{"compound": "monoclinic PbTeSe3", "space_group": "P21/c", "method": "r²SCAN+rVV10", "shear modulus [GPa]": 8, "Young's modulus [GPa]": 21}
{"compound": "trigonal AlGeO3", "space_group": "P-31m", "method": "G0W0 with spin-orbit coupling", "calculated band gap [eV]": 6.18}
{"compound": "MgZrN2", "space_group": "R-3m", "system": "neutral N vacancy", "method": "r2SCAN", "change of the net moment by a vacancy [μB]": 0.00}
{"compound": "monoclinic In3Ti9O2(001) surface", "space_group": "C2/m", "method": "the study of a molecule's splitting in DFT (r²SCAN, on a path from the gas that only a learned potential relaxed)", "remark": "on the Ti3In side of (001)", "barrier to splitting gaseous N2 in r2SCAN [eV]": 0.00}
{"compound": "monoclinic BiSc31O64", "space_group": "Cm", "method": "r2SCAN", "volume [Å³/atom]": 10.7}
{"compound": "tetragonal SnAu2Y2", "space_group": "P42/mnm", "method": "r²SCAN+rVV10", "elongation of the equilibrium shape": 1.01, "flatness of the equilibrium shape": 1, "share of the equilibrium shape on its main form of face [%]": 30, "mean surface energy of the equilibrium shape [J/m²]": 1.30, "formation energy of a 5 nm particle [eV per atom]": -0.697, "sphericity of the equilibrium shape": 0.97}
{"compound": "tetragonal V2BiTbO8", "space_group": "I-4m2", "method": "HSE06", "formation energy [eV/atom]": -2.56}
{"compound": "ZrNi2", "space_group": "Fd-3m", "system": "(331) surface, no spin", "method": "r2SCAN", "surface energy [J/m2]": 2.13}
{"compound": "Ga3AlAs4", "space_group": "I-42m", "method": "TASK", "calculated excess of the least direct gap over the band gap in TASK [eV]": 0.04}
{"compound": "hexagonal Al3Th", "space_group": "P63/mmc", "system": "face: (1 0 0), rich: Al", "method": "r2SCAN", "surface energy of the lowest termination of (100) where Al is richest [J/m²]": 1.24}
{"compound": "AgIn3As2Se2", "space_group": "P-4m2", "method": "HSE06", "calculated least direct gap [eV]": 0.45, "calculated band gap with spin-orbit coupling [eV]": 0.36}
{"compound": "monoclinic ordered AgTe0.5Se1.5(130) surface", "space_group": "Cc", "method": "r²SCAN+rVV10", "surface energy [J/m2]": 0.51}
{"compound": "orthorhombic GaSc6S4(130) surface", "space_group": "Cmcm", "method": "PBEsol", "work function [eV]": 3.23}
{"compound": "hexagonal Mo3BaSe3(31-40) surface", "space_group": "P63/m", "method": "r2SCAN", "remark": "perhaps lowered by a distortion", "surface energy [J/m2]": 0.45}
{"compound": "monoclinic GaInCu2Te2Se2", "space_group": "C2", "method": "r²SCAN+rVV10", "bulk modulus [GPa]": 61}
{"compound": "monoclinic Ta5ZrC6(10-1) surface", "space_group": "C2/m", "method": "r2SCAN", "work function [eV]": 3.42}